Simulation summary

Within GGA-PBEsol, Mo₄Pt₃Ir (Cmm2, No. 35) is found to have an electron-phonon resistivity at 300 K of 15 μΩ cm.
In3S (R-3m) (on the lattice of In3Se) was studied in GGA-PBEsol, where its electron-phonon resistivity at 300 K equals 37 μΩ cm.
Within GGA-PBEsol, ordered Si₀.₅Sn₀.₅ (I2₁3, No. 199) is found to have an electron-phonon resistivity at 300 K of 98 μΩ cm.
WRh (Pmma, No. 51) was studied in GGA-PBEsol, where its electron-phonon resistivity at 300 K equals 11 μΩ cm.
Mo2W7 (P-3m1) (on the lattice of Ti2W7) was studied in GGA-PBEsol, where its electron-phonon resistivity at 300 K equals 6 μΩ cm.
ordered Mg₀.₂Zn₀.₈ (I4/m, No. 87) was studied in GGA-PBEsol, where its electron-phonon resistivity at 300 K equals 9 μΩ cm.
Within GGA-PBEsol, ZrMoSi (P-62m) (remark: doubtful) is found to have an electron-phonon resistivity at 300 K of 122 μΩ cm.
Within GGA-PBEsol, MoVN (P3m1) (on the lattice of TiVN) is found to have an electron-phonon resistivity at 300 K of 21 μΩ cm.
Within GGA-PBEsol, TaTiMo₄ (P3̄m1, No. 164) is found to have an electron-phonon resistivity at 300 K of 9 μΩ cm.
Lu₂N (P3̄m1, No. 164) was studied in GGA-PBEsol, where its electron-phonon resistivity at 300 K equals 40 μΩ cm.
MgSc₂Al (Fm3̄m, No. 225) (keeping the MgY₂Al lattice) was studied in r²SCAN, where its electron-phonon resistivity at 300 K equals 28 μΩ cm.
Within GGA-PBEsol, ReRh₃ (P6₃/mmc, No. 194) is found to have an electron-phonon resistivity at 300 K of 29 μΩ cm.
Within r²SCAN, La2LiZnSi2 (P-6m2) (on the lattice of La2CuZnSi2) is found to have an electron-phonon resistivity at 300 K of 143 μΩ cm.
Within GGA-PBEsol, MgV₄AlC₂ (P6̄m2, No. 187) is found to have an electron-phonon resistivity at 300 K of 34 μΩ cm.
Within GGA-PBEsol, Al₅Zn (P6̄m2, No. 187) is found to have an electron-phonon resistivity at 300 K of 5 μΩ cm.
Within r²SCAN, TiNiSb (P63mc) is found to have an electron-phonon resistivity at 300 K of 60 μΩ cm.
Sr₂PtPd₃ (R3̄m, No. 166) was studied in r²SCAN, where its electron-phonon resistivity at 300 K equals 25 μΩ cm.
Within r²SCAN, ordered LaAl₁.₅Ga₀.₅ (Pmm2, No. 25) is found to have an electron-phonon resistivity at 300 K of 42 μΩ cm.
Within GGA-PBEsol, W₃VC₄ (Pmm2, No. 25) is found to have an electron-phonon resistivity at 300 K of 22 μΩ cm.
Within r²SCAN, TiTaWAg (P4mm) is found to have an electron-phonon resistivity at 300 K of 36 μΩ cm.
Within GGA-PBEsol, CaNiSi3 (I4mm) is found to have an electron-phonon resistivity at 300 K of 17 μΩ cm.
Zr₂CSi (Pmc2₁, No. 26) was studied in GGA-PBEsol, where its electron-phonon resistivity at 300 K equals 44 μΩ cm.
SrPd2Al (P63/mmc) was studied in r²SCAN, where its electron-phonon resistivity at 300 K equals 11 μΩ cm.
Within r²SCAN, BaSr₂CaPd (P4/mmm, No. 123) is found to have an electron-phonon resistivity at 300 K of 31 μΩ cm.
Within r²SCAN, MgTaZn₂ (Fm3̄m, No. 225) (remark: doubtful: two programs disagree under PBEsol) is found to have an electron-phonon resistivity at 300 K of 44 μΩ cm.
Cu (Fm-3m) (+1% uniaxial strain along [110]) was studied in r²SCAN, where its electron-phonon resistivity at 300 K equals 2 μΩ cm. As measured, unstrained Cu (fcc, Fm-3m) has a resistivity of 1.7 μΩ cm (293 K).
BaAuInGa₂ (Imm2, No. 44) was studied in r²SCAN, where its electron-phonon resistivity at 300 K equals 22 μΩ cm.
Within GGA-PBEsol, RhPd (P6̄m2, No. 187) is found to have an electron-phonon resistivity at 300 K of 18 μΩ cm.
ordered CuGa₀.₅Al₁.₅ (P4̄m2, No. 115) was studied in GGA-PBEsol, where its electron-phonon resistivity at 300 K equals 5 μΩ cm.
Within GGA-PBEsol, tetragonal GeP (I4mm, No. 107) is found to have an electron-phonon resistivity at 300 K of 6 μΩ cm.
AuCu (P6̄m2, No. 187) was studied in r²SCAN, where its electron-phonon resistivity at 300 K equals 5 μΩ cm. Measurements on AuCu (Fm-3m) find a resistivity of 14 μΩ cm (atomically disordered).
V4CN3 (Pmm2) was studied in r²SCAN, where its electron-phonon resistivity at 300 K equals 35 μΩ cm.